First-principles data

When an N vacancy with added F near the interface of Si3N4 on the polar faces of GaN (1.4 Å into the GaN from interface 1, the Ga face, (0001), of GaN against Si3N4) is calculated with r²SCAN (remark: one site in one model; not checked against measurements), the E_B for F relative to F_i 4.9 Å into GaN (E_F at GaN VBM, E_B > 0 bound) is 5.76 eV, the F trapping energy relative to the F interstitial 4.9 Å into GaN (positive = bound), E_F at the gap center of GaN is 4.31 eV and the fluorine binding energy (> 0 if bound) relative to the interstitial 4.9 Å within GaN, E_F at the CBM of GaN is 2.60 eV.